r2SCAN gives a Zn atom (bonded to 5 O; 3.72 Å from the defect) at an O vacancy holding one H (charge -1; as H on metal; the missing O was bonded to 3 In and 1 Ga; nearest metals Ga at 1.5 Å, Zn at 1.9 Å, Ga at 2.2 Å, Zn at 3.2 Å and Ga at 3.3 Å) in glassy InGaZnO4 (remark: not checked against measurements; a learned potential made the glass; metals trap two of the electrons, and in HSE06 such forms are almost never as stable as charge +1; without the cell's charged background, about 0.2 eV higher per unit of positive charge; with the core hole its sign may differ) a Zn 1s binding energy shift in the initial-state approximation, relative to the Zn mean in the pristine film of 0.07 eV and an initial-state zinc 1s core-electron binding energy minus that of the same atom without the defect of -0.18 eV.
r2SCAN predicts that a Zn atom (bonded to 4 O; 3.17 Å from the defect) at an O vacancy holding one H (charge -1; as H on metal; the missing O was bonded to 4 Zn; nearest metals Zn at 1.1 Å, Zn at 1.6 Å, Zn at 2.2 Å, Zn at 3.2 Å and Zn at 3.3 Å) in amorphous InGaZnO_x (In/Ga/Zn molar ratio 1/1/4) (remark: not checked against measurements; a learned potential made the glass; metals trap two of the electrons, and in HSE06 such forms are almost never as stable as charge +1; includes a lasting rearrangement of the glass; without the cell's charged background, about 0.2 eV higher per unit of positive charge; with the core hole its sign may differ) has a Zn 1s binding energy shift in the initial-state approximation, relative to the Zn mean in the pristine film of -0.11 eV and an initial-state zinc 1s core-electron binding energy minus that of the same atom without the defect of -0.10 eV.
r2SCAN gives a Zn atom (bonded to 4 O; 3.99 Å from the defect) at interstitial H (charge +1; as a hydroxyl; nearest metals In at 2.6 Å, In at 2.7 Å, In at 2.8 Å, Ga at 2.8 Å and In at 2.9 Å) in amorphous InGaZnO_x (In/Ga/Zn molar ratio 3/1/2) (remark: not checked against measurements; a learned potential made the glass; without the cell's charged background, about 0.2 eV higher per unit of positive charge; with the core hole its sign may differ) a Zn 1s binding energy shift in the initial-state approximation, relative to the Zn mean in the pristine film of 0.62 eV and an initial-state zinc 1s core-electron binding energy minus that of the same atom without the defect of 0.26 eV.
r2SCAN predicts that a Zn atom (bonded to 4 O; 2.87 Å from the defect) at an O vacancy holding one H (charge -1; as H on metal; the missing O was bonded to 1 In and 2 Zn; nearest metals Zn at 1.9 Å, Zn at 2.3 Å, Zn at 2.9 Å, In at 2.9 Å and Zn at 3.3 Å) in amorphous InGaZnO_x (In/Ga/Zn molar ratio 1/1/2) (remark: not checked against measurements; a learned potential made the glass; it may ionize in a larger cell; metals trap two of the electrons, and in HSE06 such forms are almost never as stable as charge +1; includes a lasting rearrangement of the glass; without the cell's charged background, about 0.2 eV higher per unit of positive charge; with the core hole its sign may differ) has a Zn 1s binding energy shift in the initial-state approximation, relative to the Zn mean in the pristine film of 0.29 eV and an initial-state zinc 1s core-electron binding energy minus that of the same atom without the defect of 0.42 eV.
r2SCAN gives a Zn atom (bonded to 3 O; to 4 O without the defect; 1.51 Å from the defect) at an O vacancy (charge 0; the missing O was bonded to 1 In and 3 Zn; nearest metals Zn at 1.5 Å, Zn at 1.6 Å, In at 2.0 Å, Zn at 3.1 Å and Ga at 3.6 Å) in amorphous InGaZnO_x (In/Ga/Zn molar ratio 2/1/2) (remark: not checked against measurements; a learned potential made the glass; with the core hole its sign may differ) a Zn 1s binding energy shift in the initial-state approximation, relative to the Zn mean in the pristine film of 0.78 eV and an initial-state zinc 1s core-electron binding energy minus that of the same atom without the defect of 0.80 eV.
r2SCAN predicts that a Zn atom (bonded to 4 O; 3.60 Å from the defect) at an O vacancy (charge +2; the missing O was bonded to 1 In and 3 Zn; nearest metals Zn at 1.7 Å, In at 2.0 Å, Zn at 2.6 Å, Zn at 3.1 Å and Zn at 3.2 Å) in amorphous oxide of In and Zn in the atomic ratio 1:3 (remark: not checked against measurements; a learned potential made the glass; without the cell's charged background, about 0.2 eV higher per unit of positive charge; with the core hole its sign may differ) has a Zn 1s binding energy shift in the initial-state approximation, relative to the Zn mean in the pristine film of 0.34 eV and an initial-state zinc 1s core-electron binding energy minus that of the same atom without the defect of 0.05 eV.
r2SCAN gives a Zn atom (bonded to 4 O; 2.73 Å from the defect) at an O vacancy holding two H (charge 0; as two H on metals; the missing O was bonded to 3 In; nearest metals In at 1.9 Å, In at 2.2 Å, In at 2.3 Å, Zn at 2.9 Å and Zn at 3.2 Å) in amorphous InGaZnO_x (In/Ga/Zn molar ratio 4/2/3) (remark: not checked against measurements; a learned potential made the glass; with the core hole its sign may differ) a Zn 1s binding energy shift in the initial-state approximation, relative to the Zn mean in the pristine film of -0.02 eV and an initial-state zinc 1s core-electron binding energy minus that of the same atom without the defect of 0.09 eV.
r2SCAN gives a Zn atom (bonded to 3 O; to 4 O without the defect; 2.75 Å from the defect) at an O vacancy holding one H (charge -1; as H on metal; the missing O was bonded to 4 Zn; nearest metals Zn at 1.8 Å, Zn at 1.9 Å, Zn at 2.1 Å, Zn at 2.7 Å and Zn at 3.1 Å) in amorphous In-Zn oxide (In:Zn = 1:5) (remark: not checked against measurements; a learned potential made the glass; it may ionize in a larger cell; metals trap two of the electrons, and in HSE06 such forms are almost never as stable as charge +1; without the cell's charged background, about 0.2 eV higher per unit of positive charge; with the core hole its sign may differ) a Zn 1s binding energy shift in the initial-state approximation, relative to the Zn mean in the pristine film of 0.74 eV and an initial-state zinc 1s core-electron binding energy minus that of the same atom without the defect of 0.61 eV.
r2SCAN gives a Zn atom (bonded to 4 O; 3.19 Å from the defect) at interstitial H (charge +1; as a hydroxyl; nearest metals Zn at 2.3 Å, In at 2.3 Å, Zn at 2.4 Å, Ga at 2.7 Å and Zn at 3.0 Å) in amorphous InGaZnO_x (In/Ga/Zn molar ratio 2/1/3) (remark: not checked against measurements; a learned potential made the glass; without the cell's charged background, about 0.2 eV higher per unit of positive charge; with the core hole its sign may differ) a Zn 1s binding energy shift in the initial-state approximation, relative to the Zn mean in the pristine film of 0.14 eV and an initial-state zinc 1s core-electron binding energy minus that of the same atom without the defect of 0.24 eV.
r2SCAN predicts that a Zn atom (neighbours O at 1.95, 1.99, 2.02 and 2.04 Å; nearest metal Ga at 3.11 Å) in amorphous InGaZnO_x (In/Ga/Zn molar ratio 5/1/6) (defect-free, quenched sample 4) (remark: not checked against measurements; a learned potential made the glass) has a Zn 1s binding energy shift in the initial-state approximation, relative to the Zn mean in the pristine film of -0.32 eV.
r2SCAN predicts that a Zn atom (bonded to 4 O; 2.78 Å from the defect) at an O vacancy (charge 0; the missing O was bonded to 2 Ga and 2 Zn; nearest metals Ga at 1.6 Å, Ga at 1.7 Å, Zn at 2.6 Å, Zn at 2.8 Å and Zn at 3.3 Å) in amorphous oxide of Ga and Zn in the atomic ratio 1:2 (remark: not checked against measurements; a learned potential made the glass; includes a lasting rearrangement of the glass; with the core hole its sign may differ) has a Zn 1s binding energy shift in the initial-state approximation, relative to the Zn mean in the pristine film of 0.27 eV and an initial-state zinc 1s core-electron binding energy minus that of the same atom without the defect of 0.14 eV.
r2SCAN predicts that a Zn atom (neighbours O at 1.88, 1.96 and 2.02 Å; H at 1.66 Å; nearest metal Zn at 2.84 Å; 1.66 Å from the defect) at an O vacancy holding one H (charge -1; as H on metal; the missing O was bonded to 1 Ga and 3 Zn; nearest metals Zn at 1.4 Å, Zn at 1.9 Å, Zn at 2.0 Å, Ga at 2.3 Å and Zn at 3.3 Å) in amorphous oxide of Ga and Zn in the atomic ratio 1:5 (remark: not checked against measurements; a learned potential made the glass; it may ionize in a larger cell; metals trap two of the electrons, and in HSE06 such forms are almost never as stable as charge +1; without the cell's charged background, about 0.2 eV higher per unit of positive charge; with the core hole its sign may differ) has a Zn 1s binding energy shift in the initial-state approximation, relative to the Zn mean in the pristine film of 0.27 eV and an initial-state zinc 1s core-electron binding energy minus that of the same atom without the defect of 0.87 eV.
r2SCAN gives a Zn atom (bonded to 4 O; 3.75 Å from the defect) at an O vacancy holding two H (charge +2; as one H on metal and a hydroxyl; the missing O was bonded to 2 Ga and 1 Zn; nearest metals Ga at 1.7 Å, Ga at 2.1 Å, Zn at 2.2 Å, Zn at 3.3 Å and Zn at 3.5 Å) in amorphous Ga-Zn oxide (Ga:Zn = 1:1) (remark: not checked against measurements; a learned potential made the glass; without the cell's charged background, about 0.2 eV higher per unit of positive charge; with the core hole its sign may differ) a Zn 1s binding energy shift in the initial-state approximation, relative to the Zn mean in the pristine film of 0.22 eV and an initial-state zinc 1s core-electron binding energy minus that of the same atom without the defect of 0.36 eV.
r2SCAN gives a Zn atom (neighbours O at 1.93, 2.02 and 2.06 Å; H at 1.64 Å; nearest metal Zn at 2.74 Å; 1.64 Å from the defect) at an O vacancy holding one H (charge +1; as H on metal; the missing O was bonded to 2 In and 2 Zn; nearest metals Zn at 1.7 Å, In at 2.5 Å, In at 2.7 Å, Zn at 2.8 Å and Ga at 3.1 Å) in amorphous InGaZnO_x (In/Ga/Zn molar ratio 5/1/3) (remark: not checked against measurements; a learned potential made the glass; includes a lasting rearrangement of the glass; without the cell's charged background, about 0.2 eV higher per unit of positive charge; with the core hole its sign may differ) a Zn 1s binding energy shift in the initial-state approximation, relative to the Zn mean in the pristine film of 0.76 eV and an initial-state zinc 1s core-electron binding energy minus that of the same atom without the defect of 0.54 eV.